Computed values

Compound	Case	Theory	Remark	Result
N-vacancy defect near the interface between HfO2 and GaN(0001)	4.1 Å deep in GaN from interface 1, the Ga-polar (0001) face of GaN in contact with HfO2, 4-fold Ga coordinated	HSE	one site in one model; a metastable level; this method missed its lab check	ET,vert(+3→+2) − EV(GaN) 1.62 eV; reorganization energy in the final charge state, q = +3 → +2 1.00 eV; ET,vert(+2→+3) − EV(GaN) -0.26 eV; reorganization energy in the final charge state, q = +2 → +3 0.89 eV; ΔQ (+3/+2) 4.1 amu^½ Å
Ga vacancy near the pseudomorphic Al0.25Ga0.75N/GaN(0001) interface	1.0 Å inside GaN from its Ga-polar (0001) interface with Al0.25Ga0.75N (interface 1), bonded to 4 N	HSE	one site in one model; a metastable level; the defect moves or rebonds away from this site; this method missed its lab check; includes rebonding	ET,vert(+3→+2) − EV(GaN) 2.13 eV; reorganization energy in the final charge state, q = +3 → +2 1.20 eV; ET,vert(+2→+3) − EV(GaN) -0.23 eV; reorganization energy in the final charge state, q = +2 → +3 1.16 eV; ΔQ (+3/+2) 13.2 amu^½ Å
near-interface O interstitial at Al2SiO5 on GaN(0001)	0.0 Å into the amorphous Al2SiO5 from interface 2, the N face, (000-1), of GaN against Al2SiO5, bonded to 1 Al + 3 Ga at charge +2, bonded to 1 Ga + 2 Si at charge -2	HSE	one site in one model; a metastable level; its depth differs with its charge; this method missed its lab check; includes rebonding	ET,vert(+1→0) − EV(GaN) 2.39 eV; reorganization energy in the final charge state, q = +1 → 0 2.16 eV; ΔQ (+1/0) 9.0 amu^½ Å